Simulation summary

- rock salt chromium monotelluride: PBE density of states within about 0.4 eV of the Fermi energy 0.467 states/eV per atom, DOS spin polarization near EF 88.01 %, max. atomic spin moment ms 3.728 μ_B; vs measured: CrTe (NiAs type, P63/mmc): ordered moment 2.45 μB (for Cr)
- Mn [Fm-3m]: PBE (remark: doubtful) density of states within about 0.4 eV of the Fermi energy 1.503 states/eV per atom
- Ti₄NiAl₁₁ [P4mm], neutral titanium vacancy (V_Ti) (site 3 of 4), 32-atom host supercell: r²SCAN density of states within about 0.4 eV of the Fermi energy 0.425 states/eV per atom, DOS spin polarization near EF 3.08 %, M_tot per cell 1.293 μ_B, max. atomic spin moment ms 0.595 μ_B
- SnSi₂Ge₃ [P3m1], neutral silicon vacancy (V_Si) (next to 1 Ge and 3 Si), 24-atom host supercell: PBEsol density of states within about 0.4 eV of the Fermi energy 0.222 states/eV per atom
- LaYAl₆ [P6̄m2]: r²SCAN density of states within about 0.4 eV of the Fermi energy 0.310 states/eV per atom
- CoNi2Si6 [C2/m]: r²SCAN+rVV10 density of states within about 0.4 eV of the Fermi energy 0.155 states/eV per atom
- Re2RuB2 [P4/mbm]: TPSS density of states within about 0.4 eV of the Fermi energy 0.568 states/eV per atom
- MgCd [Pmma]: TPSS (remark: doubtful) density of states within about 0.4 eV of the Fermi energy 0.286 states/eV per atom
- Mo₆SnS₈ [R3̄], chlorine incorporated on the sulfur sublattice (Cl_S) (3-fold site), substituted fraction x = 1/16: r²SCAN (remark: doubtful) density of states within about 0.4 eV of the Fermi energy 0.394 states/eV per atom
- AlB2-type titanium diboride, neutral oxygen interstitial defect (Oᵢ), 24-atom host supercell: r²SCAN density of states within about 0.4 eV of the Fermi energy 0.176 states/eV per atom
- Mo₃ReS₈ [Pmm2], neutral native molybdenum interstitial (Moᵢ), 24-atom host supercell: r²SCAN+D3(BJ)-ATM (remark: doubtful: the cells may differ in a second way, such as a distortion that only some of them made, so their differences needn't come from the stated change) density of states within about 0.4 eV of the Fermi energy 0.330 states/eV per atom
- spinel NiRh₂S₄: PBE (remark: doubtful: the average over energy may be far from the value at the Fermi level itself, and can even change the other way) density of states within about 0.4 eV of the Fermi energy 0.629 states/eV per atom